We ran DFT (r2SCAN) on GaTaO4 in Cmmm (no spin) and found that its ΔEf is -2.62 eV atom⁻¹.
We ran r²SCAN+D4 on Pt₂Al₂GeO₅(OH) in P3m1 and found that its ΔEf is -1.79 eV atom⁻¹.
When Sr2AuSb in Fm-3m is calculated with DFT (r2SCAN), the ΔEf is -1.07 eV atom⁻¹.
When the Cd-Zn-Ga compound CdZnGa₂ in P4₂/mnm is calculated with DFT (r2SCAN), the ΔEf is 0.16 eV atom⁻¹.
We ran DFT (r2SCAN) on the Ba-Au-Sn compound Ba₂AuSn₁₆ in C2/m and found that its ΔEf is -0.21 eV atom⁻¹.
We ran DFT (r2SCAN) on the barium iron oxide Ba₂FeO₄ in I4/mmm and found that its ΔEf is -2.44 eV atom⁻¹.
When LiSr2AgB2S6 in P21/c is calculated with DFT (r2SCAN), the ΔEf is -1.24 eV atom⁻¹.
We ran DFT (r2SCAN) on the lithium titanium oxide LiTiO₂ in I4₁/amd and found that its ΔEf is -2.87 eV atom⁻¹.
We ran r²SCAN+rVV10 on PbSnGeTe₃ in P3m1 and found that its ΔEf is -0.25 eV atom⁻¹.
We ran DFT (r2SCAN) on La₂Pd₁₀PtGa₃Th₄O₁₀ in Cmcm and found that its ΔEf is -2.31 eV atom⁻¹.
We ran DFT (r2SCAN) on BaAu2SiSe4 in I222 and found that its ΔEf is -0.87 eV atom⁻¹.
When InSn₃GeTe₅ in R3m is calculated with r²SCAN+rVV10, the ΔEf is -0.24 eV atom⁻¹.